Q: What does r2SCAN ΔSCF give for a Zn atom (with a share of the trapped electrons; neighbours O at 2.00, 2.08 and 2.24 Å; nearest metal Zn at 2.42 Å; 2.84 Å from the defect) at an O vacancy holding one H (charge -1; as H on metal; the missing O was bonded to 1 Ga and 2 Zn; nearest metals Ga at 1.7 Å, Zn at 2.0 Å, Zn at 2.3 Å, Zn at 2.8 Å and Ga at 3.6 Å) in a-Ga-Zn-O (cation ratio Ga:Zn = 1:1) (remark: not checked against measurements; a learned potential made the glass; it may ionize in a larger cell; metals trap two of the electrons; without the cell's charged background, about 0.2 eV higher per unit of positive charge)?
A: The ΔBE(Zn 2p) relative to the Zn mean in the defect-free film is -0.21 eV.

Task: estimate the LAK ΔSCF on r2SCAN geometries result for the metal atom (of those within 4 Å) whose 1s level changes most at an O vacancy (charge +2) in amorphous In-Ga-Zn oxide (In:Ga:Zn = 1:2:1) (remark: not checked against measurements; a learned potential made the glass; without the cell's charged background, about 0.2 eV higher per unit of positive charge; some sites include a lasting rearrangement of the glass).
Answer: mean Zn 2p core-level binding-energy shift over 12 Zn sites (relative to the Zn mean in the defect-free film) 0.68 eV, minimum Zn 2p core-level shift (CLS) across 12 Zn sites, referenced to the mean Zn binding energy in the defect-free film -0.26 eV, Zn 2p core-level shift (CLS) from the mean Zn 2p BE of the defect-free film, maximum across the 12 sites that are Zn 1.10 eV, average Zn 2p binding energy shift of the 6 Zn atoms coordinated by 3 O, with respect to the Zn average in the defect-free film 0.81 eV and average Zn 2p binding energy shift of the 6 Zn atoms coordinated by 4 O, with respect to the Zn average in the defect-free film 0.55 eV

Task: estimate the PBEsol ΔSCF on r2SCAN geometries result for Zn on Ti's site in anatase TiO2 in I41/amd (charge 0, atom: Zn with 5 O at 1.94 to 2.15 Å, part of the defect) (remark: such values missed their lab check, which had only other elements; metastable, as the same atoms form a lower defect).
Answer: Zn 2p binding energy minus that of zinc substituting for titanium in charge state -2 0.44 eV

Task: estimate the HSE06 ΔSCF on r2SCAN geometries result for a Zn atom (neighbours O at 1.86, 1.92, 1.98 and 1.99 Å; nearest metal Zn at 2.98 Å; 2.44 Å from the defect) at interstitial H (charge +1; as a hydroxyl; nearest metals Zn at 2.4 Å, Zn at 2.4 Å, Zn at 2.5 Å, Ga at 2.6 Å and Zn at 2.6 Å) in a-In–Ga–Zn–O with cation ratio In:Ga:Zn = 1:3:6 (remark: not checked against measurements; a learned potential made the glass; without the cell's charged background, about 0.2 eV higher per unit of positive charge).
Answer: ΔBE(Zn 2p) relative to the Zn mean in the defect-free film -0.27 eV

Task: estimate the HSE06 ΔSCF on r2SCAN geometries result for a Zn atom (neighbours O at 1.91, 1.93 and 1.98 Å; H at 1.80 Å; nearest metal Zn at 2.75 Å; 1.8 Å from the defect) at an O vacancy holding two H (charge +2; as one H on metal and a hydroxyl; the missing O was bonded to 4 Zn; nearest metals Zn at 1.7 Å, Zn at 2.0 Å, Zn at 2.2 Å, Zn at 2.6 Å and In at 3.1 Å) in a-In-Zn-O (cation ratio In:Zn = 1:5) (remark: not checked against measurements; a learned potential made the glass; includes a lasting rearrangement of the glass; without the cell's charged background, about 0.2 eV higher per unit of positive charge).
Answer: ΔBE(Zn 2p) relative to the Zn mean in the defect-free film 0.32 eV

Q: What does HSE06 ΔSCF give for a Zn atom (bonded to 2 O at 2.07 to 2.19 Å and 1 Hf at 3.23 Å; 1.7 Å from the defect's centre; 1.9 Å into the amorphous HfO2 from the interface) at an O vacancy (charge 0; 3.1 Å into the amorphous HfO2 from the interface) in a stack of HfO₂ on InGaZn₄O₇ (both amorphous) (remark: atoms' shifts narrowly missed their lab check; one small model of the interface; includes a wider rearrangement of the stack)?
A: The EB(Zn 2p, with defect) − EB(Zn 2p, same atom without defect) is -0.53 eV.

Task: estimate the r2SCAN ΔSCF result for Si on In's site next to Zn on Ga's site in CuAu-I ordered InGaAs2 in P-4m2 (In and Ga in alternate (001) planes (the real alloy is mostly random), charge 0, atom: Zn with 4 As at 2.46 to 2.54 Å, part of the defect) (remark: such values missed their lab check, which had only other elements; one k-point can split like atoms by about 0.3 eV).
Answer: Zn 2p binding energy minus that of zinc substituting for gallium in charge state -1 0.27 eV, Zn 2p initial-state CLS vs. Zn_Ga (q = -1) 0.25 eV and final-state contribution to the Zn 2p core-level shift relative to Zn on the Ga site in charge state -1 0.02 eV

Task: estimate the r2SCAN ΔSCF result for a Zn atom (neighbours O at 1.96, 1.97 and 1.98 Å; H at 1.64 Å; nearest metal Zn at 2.73 Å; 1.64 Å from the defect) at an O vacancy holding two H (charge 0; as two H on metals; the missing O was bonded to 1 Ga and 3 Zn; nearest metals Zn at 1.9 Å, Zn at 2.0 Å, Zn at 2.5 Å, Ga at 3.2 Å and Zn at 3.3 Å) in a-In–Ga–Zn–O with cation ratio In:Ga:Zn = 2:1:3 (remark: not checked against measurements; a learned potential made the glass).
Answer: ΔBE(Zn 2p) relative to the Zn mean in the defect-free film -0.13 eV